First-principles data

At the r²SCAN level, a (110)-oriented V7Ge surface [#200] (terminated by 2 V, with 2 V and VGe beneath) shows a workfunction of 3.89 eV.
At the r²SCAN level, a (0001)-oriented Ta4C3 surface [#160] (Ta-terminated, with C, Ta and C beneath) shows a workfunction of 4.89 eV.
At the r²SCAN level, a (001)-oriented YMg2Co surface [#2] (Mg-terminated, with Mg and Y beneath) shows a workfunction of 3.76 eV.
At the r²SCAN level, a (0001)-oriented TbCo4B surface [#191] (TbCo2-terminated, with 3 Co beneath) shows a workfunction of 3.83 eV.